## amorphous indium gallium zinc oxide with an atomic ratio of In:Ga:Zn = 1:4:1, Ga atom (bonded to 5 O; 3.23 Å from the defect) at an O vacancy holding one H (charge +1; as H on metal; the missing O was bonded to 1 In, 1 Ga and 1 Zn; nearest metals Ga at 2.1 Å, Zn at 2.1 Å, In at 2.7 Å, Ga at 2.7 Å and Zn at 3.1 Å)
LAK on r2SCAN geometries results
remark: such values missed their lab check; a learned potential made the glass
⁷¹Ga quadrupole coupling C_Q (eQV_zz/h): 20.5 MHz

## am-Ga$_{2}$O$_{3}$, Ga atom (bonded to 4 O; to 5 O without the defect; 3.44 Å from the defect) at an O vacancy holding two H (charge 0; as two H on metals; the missing O was bonded to 3 Ga; nearest metals Ga at 1.9 Å, Ga at 2.2 Å, Ga at 2.6 Å, Ga at 2.7 Å and Ga at 2.9 Å)
LAK on r2SCAN geometries results
remark: such values missed their lab check; a learned potential made the glass
⁷¹Ga quadrupole coupling C_Q (eQV_zz/h): -8.8 MHz

## amorphous gallium-zinc oxide (5:1 Ga:Zn), Ga atom (bonded to 4 O; 3.67 Å from the defect) at an O vacancy (charge 0; the missing O was bonded to 3 Ga; nearest metals Ga at 1.5 Å, Ga at 1.6 Å, Ga at 2.1 Å, Ga at 3.6 Å and Ga at 3.7 Å)
r2SCAN meta-GGA results
remark: such values missed their lab check; a learned potential made the glass
⁷¹Ga quadrupole coupling C_Q (eQV_zz/h): 25.0 MHz
quadrupole asymmetry parameter η: 0.42

## amorphous indium-gallium oxide (1:2 In:Ga), Ga atom (bonded to 4 O; 3.54 Å from the defect) at an O vacancy with one H 4.3 Å away (charge +1; as H on metal; the missing O was bonded to 1 In and 2 Ga; the metals nearest to the vacant site are Ga at 1.9 Å, In at 2.0 Å, Ga at 2.3 Å, In at 2.9 Å and Ga at 3.5 Å)
LAK on r2SCAN geometries results
remark: such values missed their lab check; a learned potential made the glass
⁷¹Ga quadrupole coupling C_Q (eQV_zz/h): 12.5 MHz